{"compound": "Al at the Σ19(331)[1-10] STGB in fcc Cu", "system": "solute concentration at the boundary of 1 atom/1.11 nm²", "method": "RPBE", "remark": "the same calculation in r2SCAN missed its lab check", "segregation energy at the most stable site, relative to a substitutional site in bulk Cu (negative = favorable segregation) [eV]": -0.06}